Q: What does r2SCAN+rVV10 give for orthorhombic K<sub>2</sub>NaAlP<sub>2</sub> [Ibam]?
A: The electron m* (∥ c) is 0.41 mₑ, the effective electron mass in the a direction is 0.56 mₑ and the m<sub>e</sub>* along b is 0.58 mₑ.

Q: What does r2SCAN give for orthorhombic KHf<sub>2</sub>N<sub>3</sub> [Cmcm]?
A: The m<sub>e</sub>* along b is 0.17 mₑ, the electron m* (∥ c) is 0.26 mₑ and the effective electron mass in the a direction is 17 mₑ.